DFT results

The point defect B_i in diamond cubic Si [Fd-3m, cubic] (in its lowest form at each charge) was studied in HSE06, where its minimum principal component of the elastic dipole tensor, charge state -1, Fermi level at the valence band maximum (positive for expansion) equals -6.9 eV, its intermediate principal value of the force dipole tensor (elastic dipole, positive for dilation of the crystal) in the -1 charge state, E_F at the valence band top equals -6.6 eV and its elastic dipole tensor, max. principal value (q = -1, E_F at VBM, > 0 for expansion) equals 15.5 eV.